DFT results

1. BaIrSn2 (Cmcm): r2SCAN meta-GGA 5p orbital population per Ba atom (occupied states) 6.0, Ba 5p-band center vs. EF (occupied states) -13.83 eV, 5d orbital population per Ir atom (occupied states) 8.3, Ir 5d-band center vs. EF (occupied states) -2.39 eV, 5s orbital population per Sn atom (occupied states) 1.5, Sn 5s-band center vs. EF (occupied states) -7.39 eV
2. Sc2RuSn (P4/mmm): r2SCAN meta-GGA 3d orbital population per Sc atom (occupied states) 1.8, Sc 3d-band center vs. EF (occupied states) -2.11 eV, 4d orbital population per Ru atom (occupied states) 7.5, Ru 4d-band center vs. EF (occupied states) -2.18 eV, 5s orbital population per Sn atom (occupied states) 1.5, Sn 5s-band center vs. EF (occupied states) -7.74 eV
3. Cu10Co4MnSn5S20 (I-4): r2SCAN meta-GGA 5s orbital population per Sn atom (occupied states) 1.3, VBM-referenced center of mass of the occupied Sn 5s partial DOS -8.83 eV, 5p orbital population per Sn atom (occupied states) 2.0, 3p orbital population per S atom (occupied states) 4.8, VBM-referenced center of mass of the occupied S 3p partial DOS -4.05 eV
4. Sr3Ga2Si3 (Cmcm): r2SCAN meta-GGA 4s orbital population per Ga atom (occupied states) 1.2, Ga 4s-band center vs. EF (occupied states) -7.21 eV, 4p orbital population per Ga atom (occupied states) 2.7, Ga 4p-band center vs. EF (occupied states) -2.91 eV, 3p orbital population per Si atom (occupied states) 3.3, Si 3p-band center vs. EF (occupied states) -2.88 eV
5. Ba2SiS8O28 (P21/c): r2SCAN meta-GGA 2p orbital population per O atom (occupied states) 4.8, VBM-referenced center of mass of the occupied O 2p partial DOS -3.30 eV
6. LaGa2Al2 (I4/mmm): r2SCAN meta-GGA 5d orbital population per La atom (occupied states) 2.2, La 5d-band center vs. EF (occupied states) -2.47 eV, 4f orbital population per La atom (occupied states) 0.2, La 4f-band center vs. EF (occupied states) -1.40 eV, 4s orbital population per Ga atom (occupied states) 1.0, Ga 4s-band center vs. EF (occupied states) -7.02 eV
7. orthorhombic Gd2Mo3O12: r2SCAN meta-GGA 2p orbital population per O atom (occupied states) 4.7, VBM-referenced center of mass of the occupied O 2p partial DOS -1.84 eV
8. Na2Cu3(SeO3)4·4H2O (P21/c): r2SCAN+U 3d orbital population per Cu atom (occupied states) 9.2, VBM-referenced center of mass of the occupied Cu 3d partial DOS -3.09 eV, 1s orbital population per H atom (occupied states) 0.4, VBM-referenced center of mass of the occupied H 1s partial DOS -7.08 eV, 4p orbital population per Se atom (occupied states) 2.1, VBM-referenced center of mass of the occupied Se 4p partial DOS -4.68 eV
9. Pd3Cu2In2 (C2/m): r2SCAN meta-GGA 4d orbital population per Pd atom (occupied states) 9.4, Pd 4d-band center vs. EF (occupied states) -3.05 eV, 3d orbital population per Cu atom (occupied states) 9.8, Cu 3d-band center vs. EF (occupied states) -2.71 eV, 5s orbital population per In atom (occupied states) 1.1, In 5s-band center vs. EF (occupied states) -6.46 eV
10. NiFe(BO3)2 (R-3): r2SCAN+U 2p orbital population per O atom (occupied states) 5.0, O 2p-band center vs. EF (occupied states) -3.60 eV
11. Y2Sn5 (Pmmn): r2SCAN meta-GGA 4d orbital population per Y atom (occupied states) 2.2, Y 4d-band center vs. EF (occupied states) -2.13 eV, 5s orbital population per Sn atom (occupied states) 1.4, Sn 5s-band center vs. EF (occupied states) -7.17 eV, 5p orbital population per Sn atom (occupied states) 2.6, Sn 5p-band center vs. EF (occupied states) -2.64 eV
12. Hf2MoFe5B2 (P4/mbm): r2SCAN meta-GGA 2p orbital population per B atom (occupied states) 2.7, B 2p-band center vs. EF (occupied states) -3.95 eV